First-principles data

## OH-terminated α-cristobalite SiO2(101) bearing 4.9 single Si–OH groups per square nanometer, O atom (in C9H17HfN2O3; bonded to O and C; accepting an H bond from O) of the adsorbed product of the step O-Hf(C5H5)(NMe2)2* + O3 → O-Hf(NMe2)2(C5H5O3)* (earlier: HfCp(NMe2)3 binds at O-H and loses NMe2 as HNMe2), adsorption density 0.61 nm⁻²
HSE06 ΔSCF on r²SCAN+rVV10 geometries results
remark: its lab check passed, but had no case like this; the product may have lower forms; less sure, as electrons probably drifted into a level that the hole pulls down
O 1s BE (vs. E_vac of the adsorbate-free surface, one-point calibration to experiment): 539.32 eV
E_B(O 1s) − E_B(substrate O 1s): 1.37 eV